{"formula": "marcasite-type ruthenium diantimonide", "sg": "Pnnm, No. 58", "case": "(010) face, 16.7 Å film", "xc": "r²SCAN", "remark": "doubtful: it includes the strain energy of another functional's geometry", "E_surf [J/m2]": 1.20}
{"formula": "MnP-type PdSi", "sg": "Pnma", "case": "(100) surface, 11.1 Å film", "xc": "GGA-PBE", "remark": "doubtful: it includes the strain energy of another functional's geometry", "E_surf [J/m2]": 1.50}
{"formula": "hafnium(III) nitride", "sg": "P6_3/mmc, No. 194", "case": "(10-10) face, 10.9 Å film", "xc": "r²SCAN", "remark": "doubtful: it includes the strain energy of another functional's geometry", "E_surf [J/m2]": 2.25}
{"formula": "ordered CdS0.5Se0.5", "sg": "Pmc2_1, No. 26", "case": "(010) face, 7.3 Å film", "xc": "PET-OMat-S (machine-learned potential)", "E_surf [J/m2]": 0.25}
{"formula": "ordered W0.5Mo0.5N", "sg": "P3m1, No. 156", "case": "(11-20) face, 5.8 Å film", "xc": "GGA-PBE", "remark": "doubtful: it includes the strain energy of another functional's geometry", "E_surf [J/m2]": 1.36}
{"formula": "FeAl", "sg": "Pm-3m", "case": "(110) surface, 8.0 Å film", "xc": "PET-OMat-S (machine-learned potential)", "E_surf [J/m2]": 1.84}
{"formula": "Ge2SiN4", "sg": "P2_1/m, No. 11", "case": "(010) face, 6.0 Å film", "xc": "PET-MAD-S 1.6 (machine-learned potential)", "E_surf [J/m2]": 2.41}
{"formula": "TiMo", "sg": "Cmmm, No. 65", "case": "(100) face, 4.8 Å film", "xc": "SevenNet-l3i5 (machine-learned potential)", "E_surf [J/m2]": 2.26}
{"formula": "magnesium silicon nitride", "sg": "P3m1, No. 156", "case": "(11-20) face, 6.2 Å film", "xc": "SevenNet-0+D3(BJ) (machine-learned potential)", "E_surf [J/m2]": 1.42}
{"formula": "GaAlNP", "sg": "R3m, No. 160", "case": "(11-20) face, 7.1 Å film", "xc": "WC", "remark": "doubtful: it includes the strain energy of another functional's geometry", "E_surf [J/m2]": 0.66}
{"formula": "ordered YSc0.5Al0.5N2", "sg": "R3m, No. 160", "case": "(11-20) face, 4.9 Å film", "xc": "GGA-PBE", "E_surf [J/m2]": 2.27}
{"formula": "wurtzite aluminium arsenide", "case": "(10-10) face, 10.5 Å film", "xc": "SevenNet-l3i5 (machine-learned potential)", "E_surf [J/m2]": 0.60}